Calculated properties

Q: What does HSE06 give for Se on Si's site next to interstitial Cl in diamond cubic Si [Fd-3m] (in its lowest form at each charge) (remark: a charge isn't stable at this strain)?
A: The change in formation energy at +2% biaxial strain in the (001) plane in the most favourable orientation (charge 0) is -457 meV and the change in formation energy at +1% strain under uniaxial stress along [110] in the most favourable orientation (charge 0) is -193 meV.